| compound | symmetry | system | functional | theoretical largest Eg near the Fermi energy [eV] | theoretical gap between the highest occupied and lowest unoccupied levels [eV] |
|---|---|---|---|---|---|
| Cd5HgS3Se3 | Cm | Zn substituting for Cd (site 1 of 5), 1 in 15 | GW (G₀W₀@r2SCAN) | 1.226 | 1.226 |